Calculated properties

crystal & space group & functional & result \\
\hline
Ni$_{4}$Zn & R-3m & DFT (r2SCAN) & absorption of a small sphere in water (400 to 700 nm) 16 μm²/μm³; absorption of a small sphere in water (700 to 1350 nm) 3.4 μm²/μm³ \\
Ta$_{8}$Pt & I4/mmm & DFT (r2SCAN) & nearest neighbours (Ta–Ta) 2.83 Å; nearest neighbours (Ta–Pt) 2.84 Å \\
La$_{2}$Cd$_{2}$SbPO$_{2}$ & P4mm & DFT (r2SCAN) & electron mass (in the ab plane) 0.35 m_e; electron mass (along c) 0.71 m_e \\
HfRuRhZn & Pmmm & DFT (r2SCAN) & unscreened plasma energy of free electrons 4.61 eV; least unscreened plasma energy over polarisations 4.26 eV; lowest plasmon 14.10 eV; sunlight absorbed by an opaque piece 47 %; daylight through a 10 nm film 21 %; width of hyperbolic range 0.00 eV \\
Cs$_{3}$RbNa$_{2}$As$_{2}$ & P3m1 & r²SCAN+rVV10 & mean Bader basin volume (Cs) 42.4 Å³; mean Bader basin volume (Rb) 31.8 Å³; mean Bader basin volume (Na) 13.5 Å³; mean Bader basin volume (As) 58.5 Å³ \\
SrPt2S4 & P21/m & DFT (r2SCAN) & elastic constant (C11) 85.9 GPa; elastic constant (C12) 47.7 GPa; elastic constant (C13) 45.9 GPa; elastic constant (C22) 115 GPa; elastic constant (C23) 36.7 GPa; elastic constant (C33) 70.6 GPa \\
Gd2H2ICl3 & P3m1 & r²SCAN+rVV10 & energy above hull 10 meV/atom; cohesive energy 4.23 eV/atom; density 5.25 g/cm³; formation energy with spin-orbit coupling -1.896 eV/atom \\
Sb16S3 & R-3m & r²SCAN+rVV10 & nearest neighbours (Sb–S) 2.76 Å; nearest neighbours (Sb–Sb) 2.89 Å \\
EuNb$_{2}$O$_{6}$ & Pnma & DFT (r2SCAN) & electrons per atom (filled shells, O 2p) 4.8; band centre from the valence band top (filled shells, O 2p) -5.42 eV \\
Ba2PdAg3Sn4 & P-4m2 & DFT (r2SCAN) & interband ε2 (0.5 eV) 51; interband ε2 (0.75 eV) 33; interband ε2 (1 eV) 34; interband ε2 (1.25 eV) 18; interband ε2 (1.5 eV) 16; interband ε2 (2 eV) 8.0 \\
LaRh$_{2}$P$_{2}$ & P4/nmm & DFT (r2SCAN) & interband ε2 (3 eV) 13; interband ε2 (5 eV) 9.5 \\
Hf2Ru5InB2 & P4/mbm & DFT (r2SCAN) & resistivity times mean free path along worst axis 21.4 ×10⁻¹⁶ Ω m² \\